| formula | space group | system | method | remark | classical barrier for electron capture at charge state +1 (configuration-coordinate diagram) [eV] |
|---|---|---|---|---|---|
| monoclinic hafnia | P2_1/c | tantalum-on-hafnium substitution neighboring a tin-on-hafnium substitution, total magnetic moment 0 μB for q = +1 and 1 μB for q = 0, metastable configuration at q = 0 | HSE06 | one charge is never the lowest (negative U); from an extrapolated curve; such barriers missed their lab check, and real ones can be far lower | 0.04 |